First-principles data

hybrid DFT (HSE06) run on BaGe2P2 in I4_1/amd finished: computed direct gap Eg^dir = 1.12 eV